Within DLPNO-CCSD(T)/CBS//B3LYP-D4 plus ωB97M-V/SMD solvation, the aqueous oxidation of the Si-B bond of Si(OH)3-BH3⁻ (a cluster model of boron-doped silicon) by HO2⁻ (3 additional explicit waters, etchant concentration 1 mol L⁻¹, via a stepwise oxidation mechanism, not the lowest route located) (remark: this method missed its lab check; continuum solvation is poor at so high a charge) is found to have an activation free energy at 25 °C (largest rise from the reactants or any earlier minimum) of 81.4 kJ/mol.

the aqueous MoO2(OH)-OMoO2OH + OH⁻ reaction (Mo–O cleavage, MoO3 cluster model) (no added explicit waters, c(etchant) = 1 mol dm⁻³, via hydrolysis) was studied in LC-ωPBE-D3(BJ)/SMD//B3LYP-D4 (remark: this method missed its lab check; the metal has fewer neighbors than in many solids, so may react far more easily than its film; the metal may hold too few waters; with so few waters the barrier may be far off; ωB97M-V's barriers on metals are below measured ones; forms with a further bridge, which can be much lower, were left out), where its activation free energy at 25 °C (largest rise from the reactants or any earlier minimum) equals 22.1 kJ/mol and its decadic logarithm of the Eyring–Polanyi rate per bond in s⁻¹ at 25 °C with etchant at 1 mol dm⁻³ equals 8.9.

Within ωB97M-V/C-PCM//B3LYP-D4, the W–O bond-breaking reaction with two HF in aqueous etching of WO3, modeled by the WO2(OH)-OWO2OH cluster (3 additional explicit water molecules, 1 M pre-associated etchant, alternative to the lowest pathway found, incoming group binds to the metal first) (remark: this method missed its lab check; rough, as a constrained structure stands in for a saddle; the metal has fewer neighbors than in many solids, so may react far more easily than its film; the metal may hold too few waters; ωB97M-V's barriers on metals are below measured ones; forms with a further bridge, which can be much lower, were left out) is found to have an activation free energy at 25 °C (largest rise from the reactants or any earlier minimum) of 61.5 kJ/mol.

the reaction of H3PO4 with SiF3–OSi(OH)3 (model compound for SiO2) that cleaves the Si–O linkage in aqueous solution (microsolvated with 1 extra explicit H₂O, c(etchant) = 1 mol L⁻¹, associative mechanism, an alternative to the lowest path found) was studied in ωB97M-V/C-PCM//B3LYP-D4 (remark: this method missed its lab check; rough, as a constrained structure stands in for a saddle), where its activation free energy at 25 °C (largest rise from the reactants or any earlier minimum) equals 50.0 kJ/mol.

Si cluster model Si(SiH3)3-H undergoing Si-H oxidation by aqueous HO2⁻ (microsolvated with 1 extra H2O, 1 mol·L⁻¹ etchant, oxidation in several steps) was studied in DLPNO-CCSD(T)/CBS//B3LYP-D4 plus ωB97M-V/SMD solvation (remark: this method missed its lab check; with so few waters the barrier may be far off), where its activation free energy at 25 °C (largest rise from the reactants or any earlier minimum) equals 69.6 kJ/mol and its decadic logarithm of the Eyring–Polanyi rate per bond in s⁻¹ at 25 °C with etchant at 1 mol dm⁻³ equals 0.6.

the breaking of the Si-C bond in a cluster model of SiC or SiCO, SiF3-CH2Si(OH)3, by H2O in the aqueous phase (extra explicit H2O: 3, medium: pure water, mechanism: associative) was studied in ωB97M-V/SMD//B3LYP-D4 (remark: this method missed its lab check), where its activation free energy at 25 °C (largest rise from the reactants or any earlier minimum) equals 154.6 kJ/mol and its log10 of the reaction rate per bond in 1/s from the Eyring equation for pure water at 25 °C equals -14.3.

cleavage of the Y–O bond of Y(OH)2(H2O)–OSi(OH)3, a molecular model of yttrium silicate, by H2O2 in aqueous solution with retention of the O–O linkage (explicit solvation by 3 further H2O, 1 mol dm⁻³ etchant, mechanism in which the metal first coordinates the new ligand) was studied in PBE0-D3(BJ)/SMD//B3LYP-D4 (remark: this method missed its lab check; the metal has fewer neighbors than in many solids, so may react far more easily than its film; the metal may hold too few waters; ωB97M-V's barriers on metals are below measured ones; forms with a further bridge, which can be much lower, were left out), where its activation free energy at 25 °C (largest rise from the reactants or any earlier minimum) equals 35.0 kJ/mol and its decadic logarithm of the Eyring–Polanyi rate per bond in s⁻¹ at 25 °C with etchant at 1 mol dm⁻³ equals 6.7.

the H2SO5-driven aqueous oxidation of the Si-C bond of the cluster SiF3-CH2SiH3, modelling SiC or SiCO (+3 explicit H2O, [preassociated etchant] = 1 M, stepwise oxidation) was studied in r²SCAN-D4/SMD//B3LYP-D4 (remark: this method missed its lab check; B3LYP-D4 and ωB97M-V disagree, so the saddle may be misplaced), where its activation free energy at 25 °C (largest rise from the reactants or any earlier minimum) equals 86.3 kJ/mol and its base-10 logarithm of the per-bond Eyring rate in s⁻¹ at 25 °C and a pre-associated etchant concentration of 1 mol L⁻¹ equals -2.3.